r2SCAN meta-GGA gives La2NiAg2 [C2/m] a DOS(E_F) of 0.57 per eV per atom. r²SCAN+rVV10 predicts that monoclinic NaOsH₂Cl₈ [C2/m, #12] has a V_zz(Na) of -0.39 ×10²¹ V/m², an EFG asymmetry parameter η at the Na site of 0.34, a Na NQCC (absolute value) of 0.989 MHz, a Na NQR frequency ν_NQR (highest line) of 0.504 MHz, a V_zz(H) of 2.17 ×10²¹ V/m² and an EFG asymmetry parameter η at the H site of 0.03. r²SCAN+rVV10 gives C26H36MnN2O14 [P-1] an average Bader volume per N atom of 15.3 Å3, an average Bader volume per H atom of 4.1 Å3, an average Bader volume per Mn atom of 10.1 Å3, an average Bader volume per C atom of 9.8 Å3 and an average Bader volume per O atom of 17.1 Å3. r2SCAN meta-GGA gives rhombohedral KNa₂SbF₆ [R3, #146] a m_e* in the ab plane of 1.5 mₑ and a m_e* along c of 0.69 mₑ. r2SCAN meta-GGA gives monoclinic Y₂Mg₃Pd₂ [C2/m, #12] a closest Mg–Pd contact distance of 2.74 Å and a closest Y–Pd contact distance of 2.98 Å. r2SCAN meta-GGA predicts that orthorhombic MgPd₂Sn₂ [Pmmn, #59] has a number of electrons in occupied 4d states per Pd atom of 9.4, a normalized first moment of the occupied Pd 4d projected density of states about E_F of -3.55 eV, a number of electrons in occupied 5s states per Sn atom of 1.5, a normalized first moment of the occupied Sn 5s projected density of states about E_F of -7.62 eV, a number of electrons in occupied 5p states per Sn atom of 2.8 and a normalized first moment of the occupied Sn 5p projected density of states about E_F of -3.33 eV. r2SCAN meta-GGA gives orthorhombic MgRhCuGa [Pmmm, #47] a L* (CIELAB colour) of 75, an a* of 6, a CIE b* of 4 and a C* value in CIELAB color space of 7. r2SCAN meta-GGA gives trigonal MgRu₂O₆ [P321, #150] a Ru 4d partial density of states at the Fermi level per eV per Ru atom of 0.14 and an O 2p partial density of states at the Fermi level per eV per O atom of 0.064. HSE06 hybrid DFT gives hexagonal CaMnZnH₆ [P6₃/mmc, #194] a size of the largest magnetic moment inside any manganese atomic sphere of 0.74 Bohr magnetons. r2SCAN meta-GGA predicts that tetragonal Mn₂Co₂Ir₂AlSi [P4̄m2, #115] has a reflectance (λ = 450 nm) of 49 %, a reflectance (λ = 550 nm) of 45 %, a reflectance (λ = 633 nm) of 44 % and a reflectance (λ = 650 nm) of 44 %. r²SCAN+rVV10 shifted to the HSE06 gap gives Ra2SeS [R-3m] a direct absorption onset at α = 1 μm⁻¹ of 3.19 eV, a theoretical absorption onset relative to the band gap of 0.07 eV, a direct absorption onset at α = 10 μm⁻¹ of 3.62 eV, an absorption coefficient at 589 nm from direct transitions of 0.00 per μm and a theoretical maximum power conversion efficiency of a 0.5 μm thick solar cell from direct absorption of 2.8 %. r2SCAN meta-GGA gives hexagonal BaIn₂ [P6₃/mmc, #194] a shear modulus μ of 25.2 GPa, a Young's modulus of elasticity of 60.4 GPa, a Poisson ratio of 0.20, a mass density of 6.12 g/cm3, a K of 32.4 GPa and an A^U of 0.61. r2SCAN meta-GGA gives monoclinic TlZn(SO₄)Cl [P2₁/c, #14] an effective hole mass 6° away from the [101] direction of 2.6 mₑ, a m_h* (∥ b) of 4.8 mₑ and an effective hole mass 13° away from the [101̄] direction of 7.6 mₑ. r2SCAN meta-GGA predicts that Sc2Cu2Ag [P4/mbm] has a Sc 3d partial density of states at the Fermi level per eV per Sc atom of 1.16, a Cu 3d partial density of states at the Fermi level per eV per Cu atom of 0.077 and an Ag 4d partial density of states at the Fermi level per eV per Ag atom of 0.040. r²SCAN+rVV10 shifted to the HSE06 gap predicts that monoclinic Rb₂Si₂S₅ [C2/c, #15] has a n_∞ of 1.98, an optical dielectric constant of 3.93, an index of refraction at 589 nm of 2.04, a long-wavelength birefringence of 0.013, a birefringence (λ = 589 nm) of 0.015 and a V-number of 24. r²SCAN+U shifted to the HSE06 gap predicts that trigonal PaHfMoO₆ [P3̄1c, #163] has a n_∞ of 2.21, an optical dielectric constant of 4.87, an index of refraction at 589 nm of 2.28, a long-wavelength birefringence of 0.182, a birefringence (λ = 589 nm) of 0.198 and a V-number of 20.